First-principles data

DFT (r2SCAN) predicts that a solute In atom at the [001] symmetric tilt CSL boundary Σ17(410) in fcc Cu (substituted for Cu where the boundary is most open, one solute atom per 0.79 nm² of grain boundary) (remark: this method missed its lab check) has a solute segregation energy, referenced to a substitutional site in bulk Cu (negative values favour segregation) of -1.13 eV. DFT (r2SCAN) predicts that Ru-segregated Cu(001)/TiN(001) coincidence interface (one impurity atom per 0.83 nm², near-coincidence match of 13:9 surface cells, in-plane rotation 33.7°, misfit accommodated by straining TiN 1.5% and 1.5%) (remark: not checked against measurements; an idealized interface, with no sites tried inside the TiN) has an impurity segregation energy from substitutional solution in bulk copper, energetically most favourable site (negative if bound) of -0.98 eV. DFT (r2SCAN) predicts that S at the Cu/TaN coincidence phase boundary, (111) plane of Cu against the N-terminated (0001) plane of WC-type TaN (solute at an Cu site, 2.9 Å from the interface plane, 0.66 nm² of interface per solute atom, matching 4:3 surface unit cells, rotated 30°, TaN at -0.6% and -0.6% strain) (remark: not checked against measurements; an idealized interface, with no sites tried inside the TaN) has a solute segregation energy, referenced to a substitutional site in bulk Cu (negative values favour segregation) of 0.07 eV.